Compound; Case; Theory; Remark; Solute segregation energy from its most stable site in bulk Cu to the most favourable segregation site (negative for exothermic segregation) [eV]
Si-containing symmetric tilt CSL boundary Σ13 (510)[001] in fcc-Cu; solute coverage of 1.02 nm⁻²; RPBE; the same calculation in r2SCAN missed its lab check; -0.31